Computed values

1. tetragonal Ag2 Ba1 Ge2(100) surface (#139), 6.8 Å film: DFT-HSE06 (remark: doubtful: it includes the strain energy of another functional's geometry) surface energy 0.80 J/m2
2. orthorhombic ErMnO3(001) surface, 5.2 Å film: CHGNet 0.3.0 (machine-learned potential) surface energy 0.77 J/m2
3. rhombohedral Ta2 W5(0001) surface (#166), 12.9 Å film: DFT (LDA) (remark: doubtful: it includes the strain energy of another functional's geometry) surface energy 3.79 J/m2
4. tetragonal Cu1 Ga1 O3 S1 Sr2(100) surface (#129), 7.7 Å film: MACE-MPA-0+D3(BJ) (machine-learned potential) surface energy 1.09 J/m2
5. rhombohedral ordered AlP0.5Sb0.5(11-20) surface (#160), 6.2 Å film: DFT-r2SCAN surface energy 0.73 J/m2
6. cubic Al3 Tm1(111) surface (#221), 7.2 Å film: DFT-PBEsol surface energy 1.42 J/m2
7. orthorhombic ordered In0.2Ga0.6Al0.2P(100) surface (#44), 5.9 Å film: DFT-r2SCAN surface energy 0.94 J/m2
8. tetragonal In1 Ta3(110) surface (#123), 12.1 Å film: DFT-HSE06 (remark: doubtful: it includes the strain energy of another functional's geometry) surface energy 2.13 J/m2
9. Ga3P2As (Cc), (010) surface, 5.8 Å film: DFT (LDA) (remark: doubtful: it includes the strain energy of another functional's geometry) surface energy 0.94 J/m2
10. Sc6ZnBi2 (P-62m), (10-10) surface, 13.5 Å film: DFT (LDA) (remark: doubtful: it includes the strain energy of another functional's geometry) surface energy 1.15 J/m2
11. tetragonal In1 Ir2 Nb2(100) surface (#127), 3.8 Å film: DFT-r2SCAN surface energy 2.09 J/m2
12. WCo3Al2 (P4/mmm), (110) surface, 5.8 Å film: EAM (force field) surface energy 1.76 J/m2
13. perovskite InCrO3(100) surface, 10.7 Å film: vdW-DF2 (remark: not the ground state; doubtful: it includes the strain energy of another functional's geometry) surface energy 1.38 J/m2
14. Hf2AsP (R3m), (11-20) surface, 7.3 Å film: DFT-HSE06 (remark: doubtful: it includes the strain energy of another functional's geometry) surface energy 1.85 J/m2
15. triclinic Cu2 La1 Ni1(001) surface (#2), 6.0 Å film: HSE12s (remark: doubtful: it includes the strain energy of another functional's geometry) surface energy 1.14 J/m2
16. cubic Al12 Ti1(001) surface (#204), 3.8 Å film: DFT-r2SCAN surface energy 1.17 J/m2
17. Hf5ZrCo4 (P4/mmm), (110) surface, 4.4 Å film: PET-OMat-S (machine-learned potential) surface energy 1.42 J/m2
18. Ta2NbP (Cmcm), (010) surface, 9.6 Å film: mBEEF (remark: doubtful: it includes the strain energy of another functional's geometry) surface energy 2.63 J/m2
19. tetragonal Ge1 Ta1 V1(100) surface (#129), 3.6 Å film: DFT-PBEsol surface energy 2.51 J/m2
20. tetragonal H5 Ni1 Sr2(100) surface (#107), 7.8 Å film: DFT-HSE06 (remark: doubtful: it includes the strain energy of another functional's geometry) surface energy 0.69 J/m2
21. tetragonal Al1 Ca6 Zn1(100) surface (#139), 13.2 Å film: DFT-r2SCAN surface energy 0.59 J/m2
22. orthorhombic Al5 Cu1 Rh6(010) surface (#65), 12.6 Å film: r²SCAN+D3(BJ)-ATM surface energy 2.53 J/m2
23. monoclinic Al1 In2(001) surface (#15), 8.9 Å film: r²SCAN+D3(BJ)-ATM+SOC surface energy 0.60 J/m2
24. monoclinic S1 Zn2 Zr4(100) surface (#12), 13.3 Å film: vdW-DF3-opt2 (remark: doubtful: it includes the strain energy of another functional's geometry) surface energy 2.00 J/m2
25. cubic Mo1 Nb1 W2(110) surface (#216), 9.0 Å film: DFT-r2SCAN surface energy 3.13 J/m2
26. monoclinic F8 Ga2 Ti1(010) surface (#12), 6.9 Å film: r²SCAN+SOC (remark: doubtful: it includes the strain energy of another functional's geometry) surface energy 0.27 J/m2
27. Rb2NaP (P63/mmc), (10-10) surface, 4.6 Å film: PET-OMAD-S (machine-learned potential) surface energy 0.18 J/m2
28. Ni2SeTe2 (P-1), (010) surface, 10.6 Å film: DFT-r2SCAN surface energy 0.61 J/m2
29. Ir2NiCu2Al5 (Amm2), (010) surface, 6.3 Å film: MACE-MPA-0 (machine-learned potential) surface energy 1.41 J/m2
30. tetragonal Mo4 W5(100) surface (#139), 14.1 Å film: HSEsol (remark: doubtful: it includes the strain energy of another functional's geometry) surface energy 4.58 J/m2
31. tetragonal F2 O1 Sb2 Sr2 Zr2(100) surface (#139), 6.5 Å film: SevenNet-0 (machine-learned potential) surface energy 0.70 J/m2
32. rhombohedral Ga4 Ir2 Sc1(0001) surface (#166), 6.9 Å film: r²SCAN+D3(BJ)+SOC surface energy 1.76 J/m2